Computed values

[r2SCAN] amorphous InGaZnO4 with a low mass density of 5.24 g cm⁻³, Zn atom (bonded to 3 O; to 4 O without the defect; 2.92 Å from the defect) at an O vacancy holding one H (charge +1; as H on metal; the missing O was bonded to 1 In and 2 Zn; nearest metals Zn at 1.8 Å, In at 2.2 Å, Zn at 2.9 Å, Ga at 3.1 Å and Ga at 3.2 Å) (remark: not checked against measurements; a learned potential made the glass; without the cell's charged background, about 0.2 eV higher per unit of positive charge; with the core hole its sign may differ): initial-state Zn 1s binding energy relative to the average for zinc in the defect-free film = 1.10 eV, defect-induced initial-state shift in the Zn 1s binding energy of the same atom = 1.31 eV